Na3Mn2O5 in P-1 / DFT-r2SCAN / calculated density: 4.18 g/cm3 / energy above the convex hull of competing phases: 40 meV atom⁻¹ / cohesive energy: 4.37 eV per atom
Li3Ca4Zn5 in P-6m2, no. 187 / DFT-r2SCAN / calculated density: 3.25 g/cm3 / energy above the convex hull of competing phases: 22 meV atom⁻¹ / cohesive energy: 1.89 eV per atom / density of states at the Fermi level: 0.55 per eV per atom
Co2(TeO3)Cl2 in P2_1/m, no. 11 / r²SCAN+U+rVV10 / calculated density: 4.59 g/cm3
NiTiN in P4/nmm / DFT-r2SCAN / calculated density: 6.60 g/cm3 / energy above the convex hull of competing phases: 122 meV atom⁻¹ / cohesive energy: 5.88 eV per atom / density of states at the Fermi level: 0.60 per eV per atom
CaCrF4 in Fddd, no. 70 / r²SCAN+U / calculated density: 3.57 g/cm3 / energy above the convex hull of competing phases: 35 meV atom⁻¹
Lu2MgSe4 in C2/m, no. 12 / r²SCAN+rVV10 / calculated density: 6.60 g/cm3 / cohesive energy: 5.01 eV per atom
Lu2AgCuSe4 in P2/m, no. 10 / DFT-r2SCAN / calculated density: 7.65 g/cm3 / energy above the convex hull of competing phases: 11 meV atom⁻¹ / cohesive energy: 4.55 eV per atom
Ba5AuSb3 in P6_3/mcm, no. 193 / DFT-r2SCAN / calculated density: 5.83 g/cm3 / energy above the convex hull of competing phases: -17 meV atom⁻¹ / cohesive energy: 3.60 eV per atom
NiRhO3 in R-3 / DFT-r2SCAN / calculated density: 7.04 g/cm3 / energy above the convex hull of competing phases: 34 meV atom⁻¹ / cohesive energy: 4.73 eV per atom / density of states at the Fermi level: 0.42 per eV per atom
arsenic telluride (As2Te3) in R3c, no. 161 / rev-vdW-DF2 / calculated density: 5.38 g/cm3; vs experiment: As2Te3 (monoclinic, C2/m): density 6.25 g/cm³
SrCu2Te2 in P-3m1, no. 164 / DFT-r2SCAN / calculated density: 6.12 g/cm3 / energy above the convex hull of competing phases: 87 meV atom⁻¹ / cohesive energy: 3.59 eV per atom
LiScCl2 in P6_3/mmc, no. 194 / DFT-r2SCAN / calculated density: 2.92 g/cm3 / energy above the convex hull of competing phases: 197 meV atom⁻¹ / cohesive energy: 3.73 eV per atom
CuMnF5 in C2/c / DFT-r2SCAN / calculated density: 3.85 g/cm3 / cohesive energy: 3.99 eV per atom
GdPtIn in Pnma, no. 62 / DFT-r2SCAN / calculated density: 11.67 g/cm3 / energy above the convex hull of competing phases: 25 meV atom⁻¹ / cohesive energy: 5.09 eV per atom / density of states at the Fermi level: 0.45 per eV per atom
Tl3Fe5O10 in R3 / r²SCAN+U / calculated density: 7.59 g/cm3 / energy above the convex hull of competing phases: 62 meV atom⁻¹
Cs2BiCuCl6 in R-3m, no. 166 / r²SCAN+rVV10 / calculated density: 4.34 g/cm3 / energy above the convex hull of competing phases: 19 meV atom⁻¹ / cohesive energy: 3.22 eV per atom
rubidium chromate (Rb2CrO4) in C2/m, no. 12 / DFT-r2SCAN / calculated density: 3.64 g/cm3 / energy above the convex hull of competing phases: 19 meV atom⁻¹ / cohesive energy: 4.46 eV per atom; vs experiment: Rb2CrO4 (Pnma): density 3.518 g/cm³ (298 K)
lithium metaborate (LiBO2) in Cc, no. 9 / DFT-r2SCAN / calculated density: 2.89 g/cm3 / energy above the convex hull of competing phases: -25 meV atom⁻¹ / cohesive energy: 5.92 eV per atom; vs experiment: LiBO2 (phase not stated): density 2.18 g/cm³ (298 K, monoclinic)
BaPtZn in P6_3/mmc, no. 194 / DFT-r2SCAN / calculated density: 8.45 g/cm3 / energy above the convex hull of competing phases: -41 meV atom⁻¹ / cohesive energy: 3.80 eV per atom / density of states at the Fermi level: 0.39 per eV per atom
Ca2ZrTiO6 in R3, no. 146 / DFT-r2SCAN / calculated density: 4.07 g/cm3 / energy above the convex hull of competing phases: 41 meV atom⁻¹ / cohesive energy: 6.64 eV per atom
BaHfCl6 in P-31c, no. 163 / r²SCAN+rVV10 / calculated density: 3.57 g/cm3 / energy above the convex hull of competing phases: 59 meV atom⁻¹ / cohesive energy: 4.55 eV per atom
cerium nitride (CeN) in Fm-3m, no. 225 / DFT-PBE / calculated density: 7.93 g/cm3 / energy above the convex hull of competing phases: -288 meV atom⁻¹ / cohesive energy: 6.29 eV per atom / density of states at the Fermi level: 1.24 per eV per atom; vs experiment: density 7.89 g/cm³ (cubic, 298 K), cohesive energy 293 kcal/mol (six-coordinate structure)
Ag2TeS in Pca2_1, no. 29 / DFT-PBE / calculated density: 6.43 g/cm3 / energy above the convex hull of competing phases: 39 meV atom⁻¹ / cohesive energy: 2.65 eV per atom
LiNiVF7 in C2, no. 5 / PBE+U / calculated density: 3.52 g/cm3
Be2Fe(PO4)2 in P-3, no. 147 / r²SCAN+U / calculated density: 3.32 g/cm3 / energy above the convex hull of competing phases: -31 meV atom⁻¹
B4 magnesium sulfide / DFT-PBE / calculated density: 2.03 g/cm3 / cohesive energy: 3.72 eV per atom; vs experiment: MgS (Fm-3m): cohesive energy 739 kJ/mol, or 3.83 eV per atom (heats of formation); MgS (cubic, Fm-3m): density 2.68 g/cm³ (theoretical density)
Zr2Al3C4 in P3m1 / DFT-r2SCAN / calculated density: 4.77 g/cm3 / cohesive energy: 6.42 eV per atom / density of states at the Fermi level: 0.11 per eV per atom; vs experiment: Zr2Al3C4 (P63mc): density 4.73 g/cm³ (ceramic)
KRh2P2 in I4/mmm / HSEsol / calculated density: 5.26 g/cm3 / energy above the convex hull of competing phases: -48 meV atom⁻¹
strontium metavanadate (SrV2O6) in Cmc2_1, no. 36 / DFT-r2SCAN / calculated density: 3.43 g/cm3 / energy above the convex hull of competing phases: 11 meV atom⁻¹ / cohesive energy: 5.94 eV per atom
Cs5CoCl5F3 in P4mm / DFT-r2SCAN / calculated density: 4.08 g/cm3 / energy above the convex hull of competing phases: 43 meV atom⁻¹ / cohesive energy: 3.45 eV per atom
LiNi3F12 in R3, no. 146 / r²SCAN+U / calculated density: 4.02 g/cm3
Y2ZnMn2N4 in P3m1, no. 156 / r²SCAN+rVV10 / calculated density: 5.74 g/cm3 / energy above the convex hull of competing phases: 214 meV atom⁻¹ / cohesive energy: 5.04 eV per atom